Computed values

1. clean GaN(10-10), Cl atom (bonded to Ga of the surface) of reacted SiHCl3 (split into Cl2HSi (on Ga and N) and Cl (on Ga)), adsorbed at a surface density of 1.01 × 10¹⁴ per cm²: PBEsol ΔSCF on r2SCAN+rVV10 geometries (remark: its lab check passed, but had no case like this; other products may be lower) core-level Cl 2p3/2 binding energy (from the vacuum level of the adsorbate-free surface, calibrated to one measured line) 203.57 eV
2. pristine hexagonal La2O3(0001), Cl atom (bonded to Mo) of intact adsorbed MoO2Cl2, adsorbed at a surface density of 0.83 × 10¹⁴ per cm²: r2SCAN ΔSCF on r2SCAN+rVV10 geometries (remark: its lab check passed, but had no case like this; a little less sure, as it converged slowly) core-level Cl 2p3/2 binding energy (from the vacuum level of the adsorbate-free surface, calibrated to one measured line) 202.93 eV
3. W(110), with half a layer of O in threefold hollows (2×1), Cl atom (in Cl3Hf; bonded to Hf) of the adsorbed product of the step HfCl4 → HfCl3* + Cl*, coverage 0.88 per nm²: r2SCAN ΔSCF on r2SCAN+rVV10 geometries (remark: its lab check passed, but had no case like this; the product may have lower forms) core-level Cl 2p3/2 binding energy (from the Fermi level, calibrated to one measured line) 199.07 eV
4. bare (10-10) face of beta-Si3N4, Cl atom (bonded to Si of the surface; one of 2 alike) of reacted ZrCl4 (split into Cl2Zr (on N and Si) and 2 × Cl (on Si)), adsorbed at a surface density of 0.76 × 10¹⁴ per cm²: PBEsol ΔSCF on r2SCAN+rVV10 geometries (remark: its lab check passed, but had no case like this; other products may be lower) core-level Cl 2p3/2 binding energy (from the vacuum level of the adsorbate-free surface, calibrated to one measured line) 205.28 eV
5. surface-hydroxylated m-ZrO2(-111) (4.5 OH_br/nm²), Cl atom (bonded to Si; one of 3 alike) of intact adsorbed Si2Cl6, adsorbed at a surface density of 0.75 × 10¹⁴ per cm²: HSE06 ΔSCF on r2SCAN+rVV10 geometries (remark: its lab check passed, but had no case like this; partly dissociated, with a bond stretched by over 18%; a bond of the surface opens) core-level Cl 2p3/2 binding energy (from the vacuum level of the adsorbate-free surface, calibrated to one measured line) 204.09 eV
6. Ir(111), with a quarter layer of O in fcc hollows (2×2), Cl atom (bonded to Mo, and to Ir of the surface; one of 2 alike) of intact adsorbed MoCl5, coverage 0.98 per nm²: PBEsol ΔSCF on r2SCAN+rVV10 geometries (remark: its lab check passed, but had no case like this; may be in another magnetic state; at best metastable, as a reacted form is lower; a bond of the surface opens) core-level Cl 2p3/2 binding energy (from the Fermi level, calibrated to one measured line) 197.89 eV
7. bare Cu(111), Cl atom (in Cl4W; bonded to W, and to Cu of the surface; one of 3 alike) of the adsorbed product of the step WCl5 → WCl4* + Cl*, coverage 1.14 per nm²: r2SCAN ΔSCF on r2SCAN+rVV10 geometries (remark: its lab check passed, but had no case like this; may be in another magnetic state; the product may have lower forms) core-level Cl 2p3/2 binding energy (from the Fermi level, calibrated to one measured line) 198.09 eV
8. fluorinated monoclinic HfO2(001), with 7.6 bridging F per nm², Cl atom (bonded to Al) of intact adsorbed AlCl3, coverage 0.95 per nm²: HSE06 ΔSCF on r2SCAN+rVV10 geometries (remark: its lab check passed, but had no case like this; one of several forms of this termination; the surface is metastable, as it has a lower form) core-level Cl 2p3/2 binding energy (from the vacuum level of the adsorbate-free surface, calibrated to one measured line) 204.45 eV
9. (111) surface of TiN with a full NH overlayer where the next nitrogen layer would lie, Cl atom (bonded to Al; accepting 2 H bonds from N; one of 3 alike) of intact adsorbed AlCl3, adsorbed at a surface density of 1.08 × 10¹⁴ per cm²: PBEsol ΔSCF on r2SCAN+rVV10 geometries (remark: its lab check passed, but had no case like this; an idealized termination; a bond of the surface opens) core-level Cl 2p3/2 binding energy (from the Fermi level, calibrated to one measured line) 199.16 eV
10. Ru(0001)-(2×2) with 0.25 ML of O in hcp sites, Cl atom (bonded to Nb, and to 2 Ru of the surface) of intact adsorbed NbCl5, adsorbed at a surface density of 0.99 × 10¹⁴ per cm²: RPBE ΔSCF on r2SCAN+rVV10 geometries (remark: its lab check passed, but had no case like this) core-level Cl 2p3/2 binding energy (from the Fermi level, calibrated to one measured line) 198.79 eV
11. clean surface of Al2O3 in the amorphous phase, Cl atom (in BCl2; bonded to B, and to Al of the surface) of reacted BCl3 (split into BCl2 (on Al and O) and Cl (on Al)), adsorbed at a surface density of 0.90 × 10¹⁴ per cm²: HSE06 ΔSCF on r2SCAN+rVV10 geometries (remark: its lab check passed, but had no case like this; one small patch, and a learned potential made the glass; other products may be lower) core-level Cl 2p3/2 binding energy (from the vacuum level of the adsorbate-free surface, calibrated to one measured line) 205.85 eV
12. bare (010) face of beta-Ga2O3, Cl atom (bonded to Ga of the surface; accepting an H bond from O) of reacted HCl (split into Cl (on Ga) and H (on O)), adsorbed at a surface density of 0.73 × 10¹⁴ per cm²: HSE06 ΔSCF on r2SCAN+rVV10 geometries (remark: its lab check passed, but had no case like this; the surface is metastable, as it has a lower form; other products may be lower) core-level Cl 2p3/2 binding energy (from the vacuum level of the adsorbate-free surface, calibrated to one measured line) 204.58 eV
13. Ge(100)-(2×1), with one SH and one H on each dimer, and every SH on the same side of the row, Cl atom (in Cl3Ti; bonded to Ti; accepting an H bond from S; one of 3 alike) of the adsorbed product of the step S-H* + TiCl4 → S-TiCl3* + HCl, coverage 0.78 per nm²: r2SCAN ΔSCF on r2SCAN+rVV10 geometries (remark: its lab check passed, but had no case like this; the product may have lower forms; less sure, as electrons probably drifted into a level that the hole pulls down) core-level Cl 2p3/2 binding energy (from the vacuum level of the adsorbate-free surface, calibrated to one measured line) 204.15 eV
14. AlN(10-10) surface with every topmost Al capped by one OH and every topmost N by one H, Cl atom (bonded to B; accepting an H bond from O; one of 3 alike) of intact adsorbed BCl3, adsorbed at a surface density of 1.08 × 10¹⁴ per cm²: PBEsol ΔSCF on r2SCAN+rVV10 geometries (remark: its lab check passed, but had no case like this; the surface is metastable, as it has a lower form; a bond of the surface opens) core-level Cl 2p3/2 binding energy (from the vacuum level of the adsorbate-free surface, calibrated to one measured line) 203.37 eV
15. bare CoSi2(111), ending in a Si-Co-Si trilayer, Cl atom (in Cl2OW; bonded to W, and to Si and Co of the surface) of reacted WOCl4 (split into Cl2OW (on Co and Si), Cl (on Si) and Cl (on Co and Si)), coverage 0.91 per nm²: PBEsol ΔSCF on r2SCAN+rVV10 geometries (remark: its lab check passed, but had no case like this; other products may be lower) core-level Cl 2p3/2 binding energy (from the Fermi level, calibrated to one measured line) 199.21 eV
16. bare Pt(111), Cl atom (in Cl4Ta; bonded to Ta, and to Pt of the surface; one of 2 alike) of the adsorbed product of the step TaCl5 → TaCl4* + Cl*, coverage 0.94 per nm²: RPBE ΔSCF on r2SCAN+rVV10 geometries (remark: its lab check passed, but had no case like this; the program warned about the relaxation's electronic state; the product may have lower forms) core-level Cl 2p3/2 binding energy (from the Fermi level, calibrated to one measured line) 198.00 eV